First-principles data

* Zn$_2$Hg$_3$Te$_5$ (100) surface (C2), 20.0 Å film: optB88-vdW surface energy 0.47 J/m2
* Pd$_2$Si (110) surface (Fm$\bar{3}$m), 12.0 Å film: DFT-HSE06 (remark: doubtful: it includes the strain energy of another functional's geometry) surface energy 1.07 J/m2
* Ba$_5$P$_4$ (001) surface (Cmce), 16.7 Å film: DFT-PBEsol (remark: doubtful: this method may have relaxed the cell to another structure than the given one) surface energy 0.43 J/m2
* Ni$_2$PtGe$_4$ (0001) surface (R$\bar{3}$m), 16.9 Å film: DFT-PBEsol surface energy 1.29 J/m2
* Ga$_3$InPAs$_3$ (010) surface (P1), 4.0 Å film: r2SCAN+D3(BJ)-ATM surface energy 0.64 J/m2
* Sc4InSnC2 (P-6m2), (11-20) surface, 8.3 Å film: DFT-HSE06 (remark: doubtful: it includes the strain energy of another functional's geometry) surface energy 1.58 J/m2
* fluorite-type PtAl2 (Fm-3m), (311) surface, 14.2 Å film: DFT-HSE06 (remark: doubtful: it includes the strain energy of another functional's geometry) surface energy 1.80 J/m2
* KBrF6 (R-3m), (11-20) surface, 11.5 Å film: PET-OMAD-S+D3(BJ) (machine-learned potential) surface energy 0.13 J/m2
* Zn$_6$IrCa$_2$ (10$\bar{1}$0) surface (P$\bar{3}$m1), 9.6 Å film: DFT (LDA) (remark: doubtful: it includes the strain energy of another functional's geometry) surface energy 1.32 J/m2
* InCuPd$_2$ (100) surface (I4/mmm), 10.1 Å film: PET-OMat-S (machine-learned potential) surface energy 1.23 J/m2
* WTa$_2$ (001) surface (I4/mmm), 19.5 Å film: r2SCAN+SOC surface energy 2.85 J/m2
* FeHfGe (001) surface (I4/mmm), 13.1 Å film: SevenNet-0 (machine-learned potential) surface energy 1.40 J/m2